Simulation summary

Q: What does TASK give for an O vacancy with added H near the interface of monoclinic HfO2(001) on amorphous SiO2 (0.8 Å into the monoclinic HfO2 from interface 2) (remark: one site in one model; includes a wider rearrangement of the stack; the same calculation in HSE06 missed its lab check)?
A: The ε(0/-1) − E_VBM (monoclinic HfO2) is 4.77 eV.